Simulation summary

Formula & Space group & System & Theory & Remark & net spin magnetic moment per cell [μ_B] & Maximum site-projected spin moment [μ_B] \\
\hline
In₂GaN₃ & P3m1 & Cd_In (site 1 of 4), 25% Cd-doped & HSE06 & doubtful: a missing or small moment may come from starting with too little spin, or none & 0.001 & 0.021 \\